Calculated properties

crystal & symmetry & system & theory & calculated widest band gap in the vicinity of the Fermi level [eV] & calculated E_LUMO − E_HOMO [eV] \\
\hline
B3PAsSb & #8 & neutral antisite P on the As sublattice, 36-site supercell & HSEsol & 1.227 & 1.227 \\
K2MgC2O6 & #166 & - & sX-LDA & 6.225 & 6.225 \\